[SOGGA] SnSr2 (001) surface (Pnma), 15.0 Å thick layer: ionization potential = 2.5 eV
[SevenNet-0 (machine-learned potential)] FeGeSc (I4/mmm) (remark: doubtful: it relaxed to a cell whose proportions differ from the given one's by over 8%): E_f = -0.7 eV/atom
[HSE] Pb2Se2SrTe (Imm2): theoretical band gap Eg = 1.5 eV
[MEAM (force field)] Pd5V4 (I4/mmm): B0 = 196 GPa
[GGA-PBEsol] As4Ga3In2Sb (I-4m2), neutral arsenic-on-indium antisite defect, vs. pure elements, 30 atoms/cell: energy of formation = 1.3 eV
[PET-MAD-S 1.6 (machine-learned potential)] CaPd2Sn (Pmmn) (remark: without LO-TO splitting): highest phonon wavenumber at q = 0 (without LO–TO splitting) = 204 cm-1
[rev-vdW-DF2] Ir2Mo (101) surface (I41/amd), 7.6 Å thick layer: DOS near EF (about ±0.2 eV) = 1.091 states/eV per atom
[HSE] Al2Cu2HfPd2Zr (P-4m2), neutral vacant hafnium site, 32-atom supercell: DOS near EF (about ±0.4 eV) = 0.365 states/eV per atom
[HSE12s] N3Sc2Zr (P-3m1): DOS near EF (about ±0.2 eV) = 0.139 states/eV per atom
[GGA-PBEsol] ferrous pseudobrookite (FeO5Ti2), (001) slab, 15.0 Å thick layer: ionization potential = 3.7 eV
[r²SCAN] ordered Hf0.5Ti0.5Ag (P4mm): DOS near EF (about ±0.2 eV) = 0.556 states/eV per atom, average vF = 4.073 10⁵ m/s
[rVV10] MoSTe (Pmmn), 2D slab, number of layers: 1: conduction band minimum below the vacuum level = 4.2 eV